We ran r2SCAN on Cs2SrIrO6 in Fm-3m and found that its site-projected magnetic moment of Ir is 0.33 μB and its site-projected magnetic moment of O is 0.05 μB.
When MnFeP2 in Pmn21 is calculated with r2SCAN, the site-projected magnetic moment of Mn is 2.34 μB and the site-projected magnetic moment of Fe is -1.33 μB.
When Yb2C3N6 in R-3c, rhombohedral is calculated with r2SCAN, the site-projected magnetic moment of Yb is 0.85 μB.
When Rh3Fr2S4 in Fmmm, orthorhombic is calculated with r2SCAN+rVV10, the site-projected magnetic moment of S is 0.12 μB.
We ran r2SCAN+U on SnCr2RbO8 in C2/m, monoclinic and found that its site-projected magnetic moment of Cr is 0.42 μB.
We ran r2SCAN on Hf4MnRu3 in Pmmm and found that its site-projected magnetic moment of Mn is 0.17 μB.
When PbAm2O2 in I4/mmm is calculated with r2SCAN, the site-projected magnetic moment of Pb is -0.27 μB, the site-projected magnetic moment of Am is 5.46 μB and the site-projected magnetic moment of O is -0.11 μB.
When K2HgUCl6 in R3 is calculated with r2SCAN+U, the site-projected magnetic moment of U is 1.86 μB.
We ran r2SCAN on PuRbCs2F6 in Fm-3m, cubic and found that its site-projected magnetic moment of Pu is 4.35 μB.
When IrNi6Fe2 in C2/m, monoclinic is calculated with r2SCAN, the site-projected magnetic moment of Fe is 3.12 μB and the site-projected magnetic moment of Ir is 0.60 μB.
We ran r2SCAN on Ga2Rh4MnV in P4/mmm, tetragonal and found that its site-projected magnetic moment of V is 1.01 μB, its site-projected magnetic moment of Mn is 3.91 μB and its site-projected magnetic moment of Rh is 0.29 μB.
When MgCa8N4 in I4/m, tetragonal is calculated with r2SCAN, the site-projected magnetic moment of N is 0.03 μB.
We ran r2SCAN on HgSrK2F8 in P2/m, monoclinic and found that its site-projected magnetic moment of Hg is 0.52 μB.
When SnCu2NaF8 in Cmmm, orthorhombic is calculated with r2SCAN, the site-projected magnetic moment of Cu is 0.43 μB.
We ran r2SCAN+rVV10 on Sr6Ge2NS in P21/c, monoclinic and found that its site-projected magnetic moment of Ge is 0.24 μB.
We ran r2SCAN on Pt3NiFe2 in P4/mmm, tetragonal and found that its site-projected magnetic moment of Fe is 3.28 μB and its site-projected magnetic moment of Ni is 0.96 μB.
When Pt5Pd2Ni5 in C2/m, monoclinic is calculated with r2SCAN, the site-projected magnetic moment of Pd is 0.28 μB.
When EuCdSn in P63mc is calculated with r2SCAN, the site-projected magnetic moment of Eu is 6.89 μB and the site-projected magnetic moment of Sn is -0.05 μB.
When TiMnFeGe in F-43m is calculated with r2SCAN, the site-projected magnetic moment of Ti is -0.95 μB, the site-projected magnetic moment of Mn is 3.39 μB and the site-projected magnetic moment of Fe is 2.57 μB.
We ran r2SCAN+rVV10 on PuMg2Rb3Cl9 in P-3m1, trigonal and found that its site-projected magnetic moment of Pu is 5.39 μB.
We ran r2SCAN+U+rVV10 on CoC4O4·6H2O in P21/c, monoclinic and found that its site-projected magnetic moment of Co is 2.64 μB.
When MnCo2O6 in Cmce, orthorhombic is calculated with r2SCAN+U+rVV10, the site-projected magnetic moment of Mn is 2.64 μB.
When NpCaF6 in Fm-3m, cubic is calculated with r2SCAN+U, the site-projected magnetic moment of Np is 2.58 μB.
We ran r2SCAN+rVV10 on Cs13Nb2In6As10 in P-1 and found that its site-projected magnetic moment of Nb is 0.04 μB.